Task: estimate the DD-r2SCAN result for Be on Al's site next to Be on Al's site in wurtzite AlN in P63mc (in its lowest form at each charge) (remark: the pair may not be bound; not checked against measurements).
Answer: lowest eigenvalue of the elastic dipole tensor in charge state -2, with the Fermi level at the VBM (positive for lattice expansion) -21.6 eV, second-largest principal value of the elastic dipole tensor P<sub>ij</sub> at q = -2 with the Fermi level at the valence band edge (positive sign for expansion) -2.5 eV and highest elastic dipole principal value for the defect with charge -2, Fermi level at the top of the valence band (expansion positive) -1.6 eV

Q: What does r2SCAN meta-GGA give for Sc on the Zn site in zincite (zinc(II) oxide) (in its lowest form at each charge) (remark: not checked against measurements)?
A: The lowest eigenvalue of the elastic dipole tensor in charge state +1, with the Fermi level at the VBM (positive for lattice expansion) is 4.5 eV, the second-largest principal value of the elastic dipole tensor P<sub>ij</sub> at q = +1 with the Fermi level at the valence band edge (positive sign for expansion) is 6.9 eV and the highest elastic dipole principal value for the defect with charge +1, Fermi level at the top of the valence band (expansion positive) is 6.9 eV.

Task: estimate the r2SCAN meta-GGA result for a complex of substitutional In and the H interstitial in germanium-I (in its lowest form at each charge).
Answer: minimum principal component of the elastic dipole tensor for q = 0 (positive = expansive) 8.6 eV, intermediate eigenvalue of the elastic dipole tensor in charge state 0 (positive for lattice expansion) 9.2 eV and largest eigenvalue of the defect force-dipole tensor at charge 0 (positive when the defect expands the lattice) 10.3 eV

Task: estimate the DFT (PBEsol) result for interstitial Be in θ-Al2O3 in C2/m (in the lowest form on its migration path) (remark: a rival form or path lies close; not checked against measurements).
Answer: lowest eigenvalue of the elastic dipole tensor in charge state +2, with the Fermi level at the VBM (positive for lattice expansion) -0.4 eV, second-largest principal value of the elastic dipole tensor P<sub>ij</sub> at q = +2 with the Fermi level at the valence band edge (positive sign for expansion) 5.7 eV and highest elastic dipole principal value for the defect with charge +2, Fermi level at the top of the valence band (expansion positive) 12.3 eV